hafnium zirconium tin selenide (HfZrSnSe₆), two-dimensional crystal / PBEsol / ionization energy 5.73 eV